Computed values

ωB97M-V//r²SCAN+rVV10 predicts that the reaction HfI* + F* + SiI4(g) → HfI2* + SiFI3(g) at a top Hf atom (originally bonded to 6 F) on amorphous-phase HfF$_4$ (1.39 nm² cell) (remark: not checked against measurements; one site of one small amorphous model) has a ligand-uptake reaction energy of -0.15 eV.

r²SCAN+rVV10 predicts that the reaction Al* + F* + CH4(g) → Al(CH3)* + HF(g) at a top Al atom (originally bonded to 5 F) on amorphous-phase AlF$_3$ (1.39 nm² cell) (remark: not checked against measurements; one site of one small amorphous model) has a ligand-uptake reaction energy of 1.95 eV.

r²SCAN+rVV10 predicts that the reaction Ga(acac)* + F* + Sn(acac)2(g) → Ga(acac)2* + SnF(acac)(g) at a top Ga atom (originally bonded to 5 F) on five-coordinate site of GaF$_3$(01$\bar{1}$2) (2.01 nm² cell) (remark: not checked against measurements; a state may be metastable) has a ligand-uptake reaction energy of -0.14 eV.

ωB97M-V//r²SCAN+rVV10 predicts that the reaction HfH3* + Cl* + H2(g) → HfH4* + HCl(g) at a top Hf atom (originally bonded to 4 O and 3 Cl) on chlorinated m-HfO$_2$($\bar{1}$11), Cl areal density 9.2 × 10¹⁴ cm⁻² (1.31 nm² cell) (remark: not checked against measurements; includes the strain of a crowded layer; may include a rearrangement of the surface) has a ligand-uptake reaction energy of 1.81 eV.

ωB97M-V//r²SCAN+rVV10 predicts that the reaction Al* + F* + HI(g) → AlI* + HF(g) at a top Al atom (originally bonded to 3 O and 3 F) on fluorine-passivated α-Al$_2$O$_3$(0001) with 15.3 fluorine atoms per nm² (1.37 nm² cell) (remark: not checked against measurements) has a ligand-uptake reaction energy of 1.78 eV.

r²SCAN+rVV10 gives the reaction ZrBr3* + F* + SiBr4(g) → ZrBr4* + SiFBr3(g) at a top Zr atom (originally bonded to 6 F) on β-ZrF$_4$(100) slab (1.54 nm² cell) (remark: not checked against measurements; a state may be metastable) a ligand-uptake reaction energy of 0.41 eV.

ωB97M-V//r²SCAN+rVV10 gives the reaction Hf(C2H5)2* + F* + Zn(C2H5)2(g) → Hf(C2H5)3* + ZnF(C2H5)(g) at a top Hf atom (originally bonded to already come out onto the surface, 6.3 Å from its site, and has 6 F) on fluorinated monoclinic HfO2(-111), with 18.3 F per nm² (in a rebuilt form of the surface, 1.31 nm² cell) (remark: not checked against measurements; the surface has many rebuilt forms, and lower ones may exist; the surface is metastable, as it has a lower form) a ligand-uptake reaction energy of 1.29 eV.

RPBE//r²SCAN+rVV10 predicts that the reaction Ni* + Cl* + Hacac(g) → Ni(acac)* + HCl(g) at a top Ni atom (originally bonded to 5 Cl) on (10$\bar{1}$4) surface of NiCl$_2$ (1.44 nm² cell) (remark: not checked against measurements) has a ligand-uptake reaction energy of 0.84 eV.

RPBE//r²SCAN+rVV10 predicts that the reaction Co* + CH3COOH(g) → Co(CH3COO)* + 0.5 H2(g) at the added Co atom (originally bonded to 3 Co) on Co(0001) surface with an adatom (1.31 nm² cell) (remark: not checked against measurements) has a ligand-uptake reaction energy of -0.54 eV.

HSE06-D3(BJ)//r²SCAN+rVV10 gives the reaction Si* + F* + iPrOH(g) → Si(OiPr)* + HF(g) at a top Si atom (originally bonded to 3 O and 1 F) on crystalline SiO$_2$ in the α-cristobalite form, (101) face, with 4.9 F atoms/nm² (1.63 nm² cell) (remark: not checked against measurements) a ligand-uptake reaction energy of 0.11 eV.

HSE06-D3(BJ)//r²SCAN+rVV10 gives the reaction Zr* + F* + HBr(g) → ZrBr* + HF(g) at a top Zr atom (originally bonded to already come out onto the surface, 6.4 Å from its site, and has 6 F) on fluorinated monoclinic ZrO2(-111), with 18.0 F per nm² (in a rebuilt form of the surface, 1.33 nm² cell) (remark: not checked against measurements; a state may be metastable; the surface has many rebuilt forms, and lower ones may exist; the surface is metastable, as it has a lower form) a ligand-uptake reaction energy of 0.10 eV.

r²SCAN+rVV10 gives the reaction Ga* + F* + Al(CH3)3(g) → Ga(CH3)* + AlF(CH3)2(g) at a top Ga atom (originally bonded to 3 F and 2 O) on fluorinated β-Ga2O3(010), with 11.6 F per nm² (1.37 nm² cell) (remark: not checked against measurements; the surface is metastable, as it has a lower form) a ligand-uptake reaction energy of -1.11 eV.

RPBE//r²SCAN+rVV10 predicts that the reaction Al(NH3)* + NH3(g) → Al(NH3)2* at a top Al atom (originally bonded to 4 F and 2 O) on amorphous-phase AlOF (in a rebuilt form of the surface, 1.39 nm² cell) (remark: not checked against measurements; a state may be metastable; one site of one small amorphous model) has a ligand-uptake reaction energy of 0.60 eV.

ωB97M-V//r²SCAN+rVV10 gives the reaction Sn(CF3COO)* + CF3COOH(g) → Sn(CF3COO)2* + H* (on O) at a top Sn atom (originally bonded to 5 O) on bare rutile SnO2(110) (1.29 nm² cell) (remark: not checked against measurements; a state may be metastable; sensitive to the slab's thickness) a ligand-uptake reaction energy of -0.84 eV.

r²SCAN+rVV10 predicts that the reaction ZnCl2* + NH3(g) → ZnCl2(NH3)* at a top Zn atom (originally bonded to 3 O) on bare (10$\bar{1}$0) face of hexagonal wurtzite ZnO (1.34 nm² cell) (remark: not checked against measurements; a state may be metastable) has a ligand-uptake reaction energy of -1.17 eV.

ωB97M-V//r²SCAN+rVV10 gives the reaction Ti(acac)2* + Hacac(g) → Ti(acac)3* + H* (on O) at a top Ti atom (originally bonded to 5 O) on anatase TiO$_2$(101) without adsorbates (1.55 nm² cell) (remark: not checked against measurements; a state may be metastable; crowded by its periodic images) a ligand-uptake reaction energy of -0.72 eV.

RPBE//r²SCAN+rVV10 gives the reaction La(Me2amd)2* + F* + H(Me2amd)(g) → La(Me2amd)3* + HF(g) (Me2amd = N,N'-dimethylacetamidinate) at a top La atom (originally bonded to 9 F) on (0001) surface of LaF$_3$ (1.33 nm² cell) (remark: not checked against measurements; a state may be metastable; crowded by its periodic images) a ligand-uptake reaction energy of 3.23 eV.